DFT results

Calculations on Na3LiPu2O6 [C2/m] with DFT-r2SCAN yield an electron density of states mass of 12 m_e, an effective density of conduction states at 300 K of 1.1e+21 per cm³, a distance to the next conduction band of its spin of 0.01 eV, a hole mass of 18 m_e, a hole density of states mass of 22 m_e and an effective density of valence states at 300 K of 2.6e+21 per cm³.
With DFT-r2SCAN, we obtain for ThPtSi [#109] a wavelength (dip in reflectance) of 410 nm and a reflectance (dip in reflectance) of 40 %.